Computed values

With r²SCAN+U, we obtain for rhombohedral chromium(III) fluoride (R-3c) a shear modulus of 47 GPa and a Young's modulus of 105 GPa.
Calculations on orthorhombic germanium diarsenide (Pbam) with r²SCAN+D4 yield a shear modulus of 17 GPa and a Young's modulus of 43 GPa.
With r2SCAN, we obtain for monoclinic Sc3Au4Ga7 (C2/m) a shear modulus of 39 GPa and a Young's modulus of 105 GPa.
Calculations on Sn2O3 (R-3) with r2SCAN yield a shear modulus of 19 GPa and a Young's modulus of 47 GPa.
With r²SCAN+rVV10, we obtain for rhombohedral Sc2N (R-3m) a shear modulus of 55.9 GPa and a Young's modulus of 143 GPa.
With r2SCAN, we obtain for chalcopyrite copper gallium diselenide a shear modulus of 32 GPa and a Young's modulus of 84 GPa.
Calculations on CdAl5O8 (F-43m) with r2SCAN yield a shear modulus of 57 GPa and a Young's modulus of 154 GPa.
With r2SCAN, we obtain for tetragonal MgRu2Si2 (I4/mmm) a shear modulus of 57 GPa and a Young's modulus of 153 GPa.
Calculations on CaMnB2O5 (P21/c) with r²SCAN+U yield a shear modulus of 45 GPa and a Young's modulus of 118 GPa.
Calculations on rhombohedral NaTaN2 (R-3m) with r²SCAN+rVV10 yield a shear modulus of 111 GPa and a Young's modulus of 267 GPa.
Calculations on Lu2MgTe4 (Fd-3m) with r2SCAN yield a shear modulus of 17 GPa and a Young's modulus of 45 GPa.
With r2SCAN, we obtain for tetragonal Mn6RuRh (P4/mmm) a shear modulus of 73 GPa and a Young's modulus of 184 GPa.
With r2SCAN, we obtain for triclinic ordered Ge0.1875Si0.8125 (P1) a shear modulus of 66.7 GPa and a Young's modulus of 161 GPa.
Calculations on Th2Hg3Sn3 (Pmmm) with r2SCAN yield a shear modulus of 31 GPa and a Young's modulus of 81 GPa.
With r2SCAN, we obtain for Sr2Ag5Al5 (Pmmm) a shear modulus of 44 GPa and a Young's modulus of 109 GPa.
Calculations on rhombohedral MgFe2PdO6 (R3) with r2SCAN yield a shear modulus of 84 GPa and a Young's modulus of 220 GPa.